{"formula": "kochkarite (Bi4PbTe7)", "case": "neutral Pb-on-Te antisite (site 4 of 4), 36-site supercell", "xc": "PBE+D3(BJ)", "mean outward shift of the defect site's first shell of neighbours [Å]": 0.001, "largest shift of a host atom [Å]": 0.056}
{"formula": "In2LiRu (110) surface", "sg": "Fm-3m, #225", "case": "slab thickness = 6.8 Å", "xc": "DFT (PBEsol)", "density of states within about 0.2 eV of the Fermi level [states/eV per atom]": 0.566}